formula  symmetry  functional  density of states within about 0.4 eV of the Fermi level [states/eV per atom]
LaYNi4Ga2  P-6m2  LDA  0.661